At the PBE+D3(BJ) level, a free-standing 2D crystal of RuFeCTe (Pmn2₁, orthorhombic) (1 ML) shows a heat of formation of 0.33 eV/atom.

At the r²SCAN level, ordered Zr₀.₅Ti₀.₅Si (Pmc2₁, orthorhombic) shows a heat of formation of -0.86 eV/atom.

At the PET-OMat-S+D3(BJ) (machine-learned potential) level, a free-standing 2D crystal of MnS₂ (manganese disulfide) (P-1, triclinic) (1 ML) shows a heat of formation of -0.60 eV/atom.

At the PET-MAD-S 1.6 (machine-learned potential) level, PbGe₂Si₉C₁₂ (P3m1, trigonal) shows a heat of formation of 0.00 eV/atom.

According to GGA-PBEsol, CdSiAs₂ (cadmium silicon arsenide) (R3m, rhombohedral) has a heat of formation of 0.08 eV/atom. As measured, CdSiAs2 (I-42d) has a formation enthalpy of -74.5 kJ/mol.

At the GGA-PBEsol level, ordered Hf₀.₅Zr₀.₅N (P4/mmm, tetragonal) shows a heat of formation of -1.97 eV/atom.

At the GGA-PBEsol level, ZnScGaO₄ (Imma, orthorhombic) (remark: doubtful: it includes the strain energy of another functional's geometry) shows a heat of formation of -2.40 eV/atom.

According to revPBE, VNiF (R3m, rhombohedral) (remark: doubtful: it includes the strain energy of another functional's geometry) has a heat of formation of -0.90 eV/atom.